First-principles data

Within r²SCAN, a free-standing 0.68 nm thick (110) film of Ir (Fm-3m) (5 layers of atoms, upper face decorated with ordered nitrogen adatoms at an areal density of 9.5 nm⁻²) (remark: the adsorbed layer is unstable against desorbing as molecules) is found to have a density of states at the Fermi level (per atom of the conductor) of 1.35 states/(eV atom).

Antisite disorder in WSi2 (I4/mmm) (long-range order parameter S = 0.90, with 1 fully ordered and 0 fully disordered) was studied in r2SCAN on PBEsol geometries, where its density of states at the Fermi level equals 0.20 states/(eV atom) and its energy above the perfect crystal equals 0.164 eV/atom.